Computed values

According to r²SCAN+rVV10, P-421c Pd4Se(100) on I-4 Ti3Ge(101) has an ideal work of separation of 4.73 J m⁻², a closest atomic contact across the interface of 2.43 Å and a contact potential difference of 1.13 eV.
At the r²SCAN+rVV10 level, cubic SrTiO₃(100) on a tetragonal BaTe₃(001) substrate shows an ideal work of separation of 0.370 J m⁻², a closest atomic contact across the interface of 2.22 Å and a potential step due to the interface dipole of -1.89 eV.
At the r²SCAN+rVV10 level, tetragonal Sn(100) on an orthorhombic PdSi(101) substrate, fit 4 shows an ideal work of separation of 1.54 J m⁻², a closest atomic contact across the interface of 2.73 Å and a contact potential difference of -0.777 eV.
According to r²SCAN+rVV10, tetragonal MgF₂(100) on a rhombohedral LiNbO₃(112̄0) substrate has an ideal work of separation of 1.77 J m⁻², a closest atomic contact across the interface of 1.82 Å and a potential step due to the interface dipole of 0.623 eV.